{"formula": "La₂O₂Se", "sg": "C2/m, #12", "case": "neutral vacant lanthanum site, biaxially strained by +1% in the (10-10) plane, supercell of 30 atoms, pure-element chemical potentials", "xc": "PBEsol", "formation energy [eV]": 10.4}
{"formula": "TiHfO₄", "sg": "Pmc2₁, #26", "case": "neutral vacant hafnium site, 24-atom host supercell, chemical potentials taken from the elemental phases", "xc": "LDA", "remark": "doubtful: it includes the strain energy of another functional's geometry", "formation energy [eV]": 15.8}